compound; space group; system; functional; computed minimum direct band gap [eV]
Pb₃Mg₂S₃Se₂; R3̄m; +2% isotropic strain within the (101̄0) plane; DFT-r2SCAN; 1.383